DFT results

TbNi4Si (Cmmm)
functional: r²SCAN
phonon energy below which half of the resistivity at 77 K lies: 17 meV

ordered AuGaSe1.5S0.5 (C2, #5), at 300 kelvin
functional: r²SCAN
lattice thermal conductivity: 0.88 W/(m K)
isotopically pure lattice thermal conductivity: 0.89 W/(m K)
lattice thermal conductivity in 100 nm grains: 0.62 W/(m K)
lattice thermal diffusivity: 0.54 mm²/s
isochoric heat capacity: 1.63 MJ/(m³ K)
heat capacity weighted anharmonic linewidth percent of frequency: 2.7